Calculated properties

[ωB97M-V//ωB97X-D3(BJ)] gas-phase dissociation SiCl3(OMe)⁺ → SiCl2(OMe)⁺ + Cl (remark: not checked against measurements): 0 K dissociation energy = 1.43 eV
[ωB97X-D3(BJ)] gaseous Ta(NH2)3⁻, doublet, anion of: triamidotantalum (remark: more diffuse functions might bind the anion more; the ion is at best metastable): vibrational zero-point energy = 1.956 eV
[r2SCAN-D4//ωB97X-D3(BJ)] the gas-phase protolysis Rh(CH2CHCHCH2)Cp + HCOOH → Rh(CH2CHCHCH2)(HCOO) + CpH (remark: the same calculation in ωB97M-V missed its lab check on transition metals' reaction enthalpies): ΔH_rxn at 298 K = 93.2 kJ mol⁻¹
[PBE0-D3(BJ)/SMD//B3LYP-D4] the aqueous cleavage of the Si-N bond of Si(NH2)3-N(SiH3)2 (a cluster model of silicon nitride) by water (helped by ethylenediamine), 3 further explicit waters, etchant at 1 mol/L, associative path (remark: this method missed its lab check): relative free energy of the product complex (PC) at 25 °C, with the sum of the isolated reactants set to zero = -13.5 kJ mol⁻¹
[r2SCAN] TiN (Fm-3m), palladium diffusion by exchange with a vacancy, substituting for N, as a complex with a vacant N site: magnetic moment of Pd in the lowest-energy state = 0.0 μ_B, relaxation volume in the lowest-energy state = 13.7 Å3, shortest Pd–Ti interatomic distance in the most stable configuration = 2.35 Å, shortest Pd–N interatomic distance in the most stable configuration = 3.00 Å
[r2SCAN] InGaZnO4 (amorphous, quench rate = 3 K/ps), In atom (with a share of the trapped electrons; neighbours O at 2.19, 2.31, 2.32 and 2.33 Å; nearest metal In at 2.95 Å; 4.58 Å from the defect) at interstitial H (charge -1; as a hydroxyl; nearest metals In at 2.5 Å, Zn at 2.6 Å, In at 2.6 Å, Ga at 2.8 Å and Zn at 2.8 Å) (remark: such values missed their lab check, which had only other elements; a learned potential made the glass; it may ionize in a larger cell; metals trap two of the electrons, and in HSE06 such forms are almost never as stable as charge +1; the sign means little, as η is near 1): ¹¹⁵In nuclear quadrupole coupling constant (C_Q) = 336 MHz, asymmetry parameter of the nuclear quadrupole interaction = 0.89
[RPBE//rev-vdW-DF2] the reaction Mo(PF3)2* → Mo(PF3)* + PF3* on Mo(110) (remark: this method puts whole depositions too far uphill): energy change of the surface reaction, each species adsorbed on its own = 0.34 eV
[DD-r2SCAN] bixbyite In2O3, mercury on the indium site, lowest-energy structure taken separately for each charge (remark: not checked against measurements): relaxation volume in charge state 0 = 4.3 Å3
[r2SCAN+rVV10] otherwise H-terminated Si(110), band of the umbrella of SiH3 bonded to Si (one mode per cell) at the reacting site before the step Si2H5* → SiH* + SiH4(g) (at two bonded surface atoms (Si-Si2H5 and Si-H)), in-plane cell area of 1.3 nm²: harmonic wavenumber = 868 cm^-1, harmonic frequency ω of the deuterated analog (D for H) = 641 cm^-1
[transition-state theory on r2SCAN+rVV10 (no better than guessing on published processes)] bare W(110) versus amorphous Si3N4 with 4.3 NH2 and 4.3 NH per nm², initial uptake of HfCl4 after the inhibitor 3-hexyne (100 Pa; a full layer wherever it stays), precursor at 10 Pa (remark: this method missed its lab check on sticking probabilities; first steps on ideal surfaces, not a film's selectivity; one patch of a glass that a learned potential made; the limits are for a further step that takes 1 s or no time; the slab has a lower form; this approach missed its lab check on selectivity; uptake on Si3N4 may be too high; uptake on W(110) may be too low): lower estimate of log10 of the relative uptake rate, W(110) vs. Si3N4, at T = 150 °C = -27.2, lower estimate of log10 of the relative uptake rate, W(110) vs. Si3N4, at T = 250 °C = -25.5, lower estimate of log10 of the relative uptake rate, W(110) vs. Si3N4, at T = 350 °C = -24.2, upper limit of the log10 uptake-rate ratio W(110)/Si3N4 at 150 °C = -18.6, upper limit of the log10 uptake-rate ratio W(110)/Si3N4 at 250 °C = -16.0, upper limit of the log10 uptake-rate ratio W(110)/Si3N4 at 350 °C = -14.3
[ωB97X-D3(BJ)] gaseous SbO⁻, triplet, anion of: antimony monoxide: R_Sb–O = 1.863 Å
[scalar-relativistic Hartree-Fock] an isolated pair of neutral Na and Zn atoms, lowest electronic state found, spin-unrestricted (remark: unlike r2SCAN's): number of unpaired electrons (nα − nβ) at r = 0.15 Å = 3, number of unpaired electrons (nα − nβ) at r = 0.2 Å = 3